LaMg₈Al₄ (321) [I4/mmm, #139] was studied in DFT-r2SCAN, where its surface energy equals 0.89 J/m2. ZrFe₃ (01-15) [R-3m, #166] was studied in DFT-r2SCAN, where its surface energy equals 2.44 J/m2. Within DFT-r2SCAN, the (10-10) surface of Ba4Ta2O9 [P-62m] is found to have a surface energy of 0.96 J/m2. The (01-1) surface of HgIn6Te4 [P-1] was studied in r2SCAN+rVV10, where its surface energy equals 0.41 J/m2. The (010) surface of ZnMoO4 [P-1] was studied in DFT-r2SCAN, where its surface energy equals 0.43 J/m2. CuIn₃Se₅ (101) [P1, #1] was studied in r2SCAN+rVV10, where its surface energy equals 0.51 J/m2. Within DFT-r2SCAN, CaTi₂SnO₆ (010) [Pmn2₁, #31] is found to have a surface energy of 0.80 J/m2. pyrite-type magnesium ditelluride (201) was studied in r2SCAN+rVV10, where its surface energy equals 0.56 J/m2. Mg₅Ga₆ (010) [Cmmm, #65] was studied in DFT-r2SCAN, where its surface energy equals 0.92 J/m2. NbVB₃ (101) [Cmcm, #63] was studied in DFT-r2SCAN, where its surface energy equals 2.73 J/m2. Within r2SCAN+rVV10, Ag₂BeSiS₄ (121) [I-4, #82] is found to have a surface energy of 0.69 J/m2. Rb₂Mn₃O₄ (110) [C2/c, #15] was studied in DFT-r2SCAN, where its surface energy equals 0.36 J/m2. Bi₂Ge₂S₅ (101) [Pnma, #62] was studied in r2SCAN+rVV10, where its surface energy equals 0.39 J/m2. WFeB (013) [Pnma, #62] was studied in DFT-r2SCAN, where its surface energy equals 3.40 J/m2. Nb₃Fe₂₀B₆ (100) [Fm-3m, #225] was studied in DFT-r2SCAN, where its surface energy equals 2.81 J/m2. triclinic nickel metavanadate (110) was studied in r2SCAN+U+rVV10, where its surface energy equals 0.77 J/m2. Within DFT-r2SCAN, Ba₃GeO₅ (101) [I4/mcm, #140] is found to have a surface energy of 0.74 J/m2. Li₃Zn₃Ti₆O₁₆ (101) [P2₁, #4] was studied in DFT-r2SCAN, where its surface energy equals 1.16 J/m2. Ta₃AlC₂ MAX phase (0001) was studied in r2SCAN+rVV10, where its surface energy equals 2.86 J/m2. AuGe₄ (010) [Ccce, #68] was studied in DFT-r2SCAN, where its surface energy equals 0.07 J/m2. hexagonal tantalum disilicide (22-43) was studied in DFT-r2SCAN, where its surface energy equals 2.23 J/m2. Within DFT-r2SCAN, Ti₆CSe₂ (310) [C2/m, #12] is found to have a surface energy of 1.41 J/m2. Within DFT-r2SCAN, Li₃Pd₄Sb (114) [I4/mmm, #139] is found to have a surface energy of 0.97 J/m2. AgZn₂GaS₄ (102) [I-42m, #121] was studied in DFT-r2SCAN, where its surface energy equals 0.50 J/m2.